Crystal	Symmetry	System	Functional	Remark	γ$_{surf}$ [J m-2]
(110)-oriented fcc Ru surface	-	film thickness 8.0 Å	EAM (force field)	-	2.90
GaAl2N2P	P3m1	(11-20) surface, 10.0 Å film	r2SCAN meta-GGA	-	0.68
Ga2AlSb3	P63mc	(10-10) surface, 3.7 Å film	PET-MAD-S 1.6 (machine-learned potential)	-	0.44
(11$\bar{2}$0)-oriented PtPd$_{2}$Te$_{3}$Se$_{3}$ surface	P3m1	film thickness 5.9 Å	DFT (PBEsol)	-	0.77
HfFeGe	I4/mmm	(001) surface, 13.1 Å film	r2SCAN meta-GGA	-	1.77
(001)-oriented BiGaO$_{3}$ surface	P2$_{1}$/c	film thickness 7.5 Å	r2SCAN+rVV10	-	0.62
(010)-oriented CoPt$_{2}$Cu$_{4}$ surface	Immm	film thickness 3.6 Å	DFT (PBEsol)	-	2.01
(110)-oriented Co$_{4}$NiIn$_{5}$ surface	P4/mmm	film thickness 8.7 Å	DFT (PBEsol)	-	1.29
(001)-oriented MgBi$_{2}$ surface	C2/m	film thickness 8.6 Å	vdW-DF3-opt2	doubtful: it includes the strain energy of another functional's geometry	0.39
(100)-oriented Zr$_{2}$PtGe$_{2}$ surface	C2/m	film thickness 8.9 Å	DFT (PBEsol)	-	1.94
CrPt5	Cmmm	(010) surface, 11.7 Å film	DFT (PBEsol)	-	1.99
(100)-oriented Sc$_{2}$AgGa$_{2}$ surface	P4/mbm	film thickness 13.4 Å	optB88-vdW	doubtful: it includes the strain energy of another functional's geometry	1.59